DFT results

Task: estimate the HSE12+SOC result for Nb2Mo8CuPtAl4 in Cm (remark: doubtful: it includes the strain energy of another functional's geometry).
Answer: energy of mixing from NbMo4CuAl2 and NbMo4PtAl2 in the Pm structure -10.36 meV/atom